DFT results

According to G0W0@r2SCAN, Sr$_2$MgP$_2$ (Cmc2$_1$) has a computed smallest vertical QP gap minus fundamental QP gap (G₀W₀ without e–h interaction) of 0.17 eV.

According to G0W0@r2SCAN, cubic perovskite cesium strontium chloride has a computed smallest vertical QP gap minus fundamental QP gap (G₀W₀ without e–h interaction) of 0.19 eV.